Calculated properties

amorphous gallium-zinc oxide (5:1 Ga:Zn), O atom (bonded to 3 Ga; 2.51 Å from the defect) at an O vacancy (charge +2; the missing O was bonded to 3 Ga; nearest metals Ga at 2.2 Å, Ga at 2.3 Å, Ga at 2.4 Å, Ga at 2.9 Å and Ga at 3.3 Å) by DFT (r2SCAN) (remark: such values missed their lab check; a learned potential made the glass) → ¹⁷O quadrupole coupling constant (C_Q) 6.37 MHz, EFG asymmetry parameter η 0.44
GaN, iridium in an interstitial position, charge 0, spin 1/2, about Cs symmetry, nucleus: N with 4 Ga at 1.91 to 2.06 Å and 1 Ir at 2.44 Å, 2.44 Å from the atom with the most spin by hybrid DFT (HSE06) → ¹⁴N HFC principal value Aii (lowest in magnitude) -1.21 MHz, intermediate-magnitude principal value of the ¹⁴N hyperfine tensor -1.45 MHz, largest-magnitude principal value of the ¹⁴N hyperfine tensor 7.13 MHz, core contribution to A_iso(¹⁴N) -2.49 MHz
Mg-substituted polar orthorhombic HfO2 with Mg on 3.12% of cation sites, having compensating vacancies on 1.56% and uncompensated vacancies on 3.12% of its O sites, zero stress, single Hf31MgO61 SQS, single domain, axis 1 ∥ long axis, axis 3 ∥ P (fluorite reference) by r²SCAN+rVV10 (remark: not checked against measurements) → elastic constant C44 90 GPa, elastic constant C55 87 GPa, elastic constant C66 126 GPa
diffusion of the pair of substitutional Ti and a vacancy on Ni sites along the Σ9 (221)[1-10] symmetric tilt grain boundary in CsCl-type NiAl by DFT (r2SCAN) (remark: not checked against measurements) → segregation energy relative to the same defect in bulk NiAl (negative = favourable) -1.31 eV
gaseous HfF4(NCMe), name: (acetonitrile)tetrafluorohafnium by G0W0@ωB97X-D3(BJ)//ωB97X-D3(BJ) (remark: not checked against measurements) → binding energy of occupied level 13, counted from the highest, with levels of like energy grouped 35.1 eV
FeCo (space group No. 221), under uniaxial tension along [111], all other stress components relaxed by DFT-PBEsol → tensile stress (true) at 1% extension 3.40 GPa, tensile stress (true) at 2.5% extension 7.98 GPa, tensile stress (true) at 5% extension 14.3 GPa, tensile stress (true) at 7.5% extension 19.2 GPa, tensile stress (true) at 10% extension 22.7 GPa, tensile stress (true) at 12.5% extension 25.4 GPa
H-terminated Si(110) (one H per surface Si atom), etch step (*Si)SiH3 + *Si-H → *Si-*Si + SiH4(g) (SiH4 leaving, with a neighbour's H; once the site has reacted with 2 H2), periodic slab with a lateral area of 1.25 nm² by rev-vdW-DF2//r²SCAN+rVV10 (remark: r2SCAN+rVV10 missed its lab check on barriers; a higher saddle may lie on the way; the saddle covers only part of the step) → activation energy 1.30 eV
Si3N4/Al0.25Ga0.75N structure with polar interfaces, Si atom (bonded to 1 H at 1.42 Å and 3 N at 1.75 to 1.78 Å; bonded to the added H; 5.7 Å into the amorphous Si3N4 from the interface at the metal face (0001) of Al0.25Ga0.75N) at interstitial H (charge -1; 5.4 Å into the amorphous Si3N4 from the interface at the N face (000-1) of Al0.25Ga0.75N) in a stack by HSE06 ΔSCF (remark: atoms' shifts narrowly missed their lab check; one small model of the interface; includes a wider rearrangement of the stack; the frozen core made Si's shifts 12% too large in test molecules) → ΔBE (Si 2p, same atom, with defect minus without) -1.39 eV